AlSbSiO6 in P42nm, (100) surface by r2SCAN → surface energy 1.46 J/m²
K3SbO in Cm by r2SCAN+rVV10 → density 2.83 g/cm³, energy above competing phases 11 meV/atom, cohesive energy 2.76 eV/atom